Computed values

Task: estimate the HSE06 on r2SCAN geometries result for an O atom (neighbours Ga at 1.99 Å (which has 5 O), In at 2.01 Å (4 O), Zn at 2.02 Å (4 O); 2.78 Å from the defect) at interstitial H (charge -1; as H on metal; nearest metals Zn at 1.6 Å, In at 2.5 Å, Zn at 2.7 Å, Zn at 3.0 Å and In at 3.1 Å) in a-InGaZnO4 (low density, 4.75 g/cc) (remark: such values missed their lab check; a learned potential made the glass; usually not the lowest form at this charge; includes a lasting rearrangement of the glass).
Answer: ¹⁷O quadrupole coupling constant (C_Q) -3.78 MHz and asymmetry parameter η of the electric field gradient tensor 0.74